Computed values

crystal  symmetry  system  method  remark  net magnetic moment μ [μB per atom]
orthorhombic PuGe  No. 62  under biaxial strain of +1.5% in the (100) plane  GGA-PBEsol  -  2.91
PdNi2In  P4/mmm  +2% biaxial strain in the (001) plane  r²SCAN  -  0.20
monoclinic copper trifluoride  No. 12  strained +1.5% in shear between [010] and [001]  HSE06+D3(BJ)  -  0.50
GdCo2Ge2  I4/mmm  -  GGA-PBEsol  -  0.00
orthorhombic PtCo2PdNi4  No. 47  -  GGA-PBEsol  -  0.89
trigonal Eu2O2Se  No. 164  -  HSE06  -  2.40
tetragonal Y2CoCu  No. 123  -  rSCAN  not the ground state  0.18
Mn2Ge  P63/mmc  -1% uniaxial strain along [0001]  mBEEF  -  2.12
orthorhombic CaMn2C2  No. 70  FM ordering  r²SCAN  -  0.58
cubic LiMnAu2  No. 225  parallel spins  PBEsol+SOC  -  1.07
UFeGa  P-62m  +2.4% uniaxial strain along [0001]  PBEsol+SOC  doubtful  0.12
FePt2Zn  P4/mmm  -1.2% biaxial strain in the (001) plane  r²SCAN  -  0.92
orthorhombic CaCoCu4O6  No. 25  -  r²SCAN  doubtful  0.08
Re2VS4Te2  P3m1  -  optPBE-vdW  -  0.10
1T-MnTe2  P-3m1  -  LDA  -  0.74
CoNi5  P-62m  -1% biaxial strain in the (0001) plane  TM  -  0.84